Task: estimate the r2SCAN+rVV10 result for the reaction Si-O + HF → Si-F + H-O of one molecule with one Si-O bond in bond-switching model of amorphous SiO2 at normal density (at one 1.64 Å bond picked for a low product, with the attacked Si bonded to 4 O, and the leaving O to 2 Si at an angle of 143° to the bond, in the product) (remark: the glass is a bond-switching model).
Answer: Si–O distance for the scissile bond (attacked to departing atom) 3.42 Å, Si(attacked)–F(molecule) distance 1.61 Å, separation between the incoming molecule's F and the transferred H 1.80 Å and r(leaving O···transferred H) 0.97 Å